Within r2SCAN+rVV10, Hf0.75Zr0.25O2 in the tetragonal P42/nmc structure with Ba replacing 3.12% of the cations, charge-balanced by vacancies on 1.56% of the O sites (fully relaxed, single Hf23Zr8BaO63 SQS) (remark: the tetragonal cell is distorted, and is tetragonal only on average) is found to have a volume per cation site of 33.44 Å³.